DFT results

Formula; Space group; Functional; Remark; Highest phonon wavenumber at q = 0 (without LO–TO splitting) [cm⁻¹]
indium gallium aluminum nitride In3Ga2Al2N7; I-4m2; r²SCAN; without LO-TO splitting; 747
Ge5SSe2Te2; R3m; PET-OMAD-S (machine-learned potential); without LO-TO splitting; 230